First-principles data

crystal	space group	method	CIELAB lightness L*	CIE a*	colour coordinate b*	CIE 1976 a,b chroma
Ti2WB6	P6/mmm	r2SCAN	80	1	10	10
CaCuAu4Zn2	No. 166	r2SCAN	89	1	8	8
YCoIn5	No. 123	r2SCAN	84	-3	2	3
BaZn2Al2	I4/mmm	r2SCAN	78	0.00	0.00	0.00
CaPt4Au	F-43m	r2SCAN	79	-2	1	2
CaGaAl	C2/m	r2SCAN	81	-1	-3	3
ErPtSi	No. 62	r2SCAN	72	-1	5	5
SrNiAl4Si2	No. 123	r2SCAN	77	-1	-2	2
Tl2CuAuSe4	No. 82	r2SCAN+rVV10	62	1	11	11
Y5Ni2Te	No. 140	r2SCAN	75	-1	0.00	1
TiNb2	I4/mmm	r2SCAN	79	3	1	4
Mg2Au6Zn	P42/mnm	r2SCAN	91	0.00	8	8